Simulation summary

[r2SCAN meta-GGA] kesterite-type Cu₂ZnSiTe₄, temperature: 300: lattice thermal conductivity along the c axis at 300 K (BTE, r2SCAN) = 7.82 W m-1 K-1
[Boltzmann equation in r²SCAN] PmCuOSe (P4/nmm): average phonon broadening relative to mode frequency at 300 K from the BTE with the r2SCAN functional = 20.34 %
[PBE0] Ba₂Sc₂O₅ (Ima2): calculated band-gap energy = 5.03 eV
[r2SCAN meta-GGA] MgRh₂P (Cmcm), (041) surface plane: work function Φ = 4.26 eV
[r2SCAN meta-GGA] BiScO₄ (P2/c): electronic contribution to the dielectric constant = 5.42, lowest optical phonon frequency ω_opt(Γ) = 117 cm⁻¹, frequency of the highest optical mode at the Γ point (LO–TO splitting included) = 689 cm⁻¹, mean polar phonon frequency = 256 cm⁻¹
[r2SCAN meta-GGA] Ba₃W₂O₉ (R3̄c): formation energy from the elements = -2.92 eV per atom
[r2SCAN meta-GGA] CaGa₂P₂ (P6₃/mmc): formation energy from the elements = -0.81 eV per atom
[r²SCAN+rVV10] In₅SnAs₃Te (P1), (221̄) surface plane: surface energy per unit area = 0.60 J/m^2
[r2SCAN meta-GGA] LaLu₃S₆ (P2₁/m): density ρ = 6.20 g/cm3, ΔE vs. competing phases = -2 meV per atom, cohesive energy E_c = 5.85 eV per atom
[r²SCAN+U] CuHgMn₂O₆ (C2/m): lowest optical phonon frequency ω_opt(Γ) = 71 cm⁻¹
[r2SCAN meta-GGA] Pd₅Te₂ (C2/c): mean atomic volume = 18.3 Å³ per atom
[r2SCAN meta-GGA] BaAg₃Al₅ (Cmcm): unscreened plasma frequency ω_p from the r²SCAN functional = 3.97 eV, 300 K resistivity of 8-nm-wide square nanowires calculated with the r²SCAN functional = 33.1 micro-ohm cm, phonon-limited resistivity at 77 K from the Ziman formula (r2SCAN) = 5.95 micro-ohm cm, Drude momentum relaxation time at T = 300 K calculated with r²SCAN = 9.2 fs, temperature coefficient of the phonon-limited resistivity at 300 K in r2SCAN = 0.360 % per K, r2SCAN electrical resistivity anisotropy ratio (max/min) = 2.56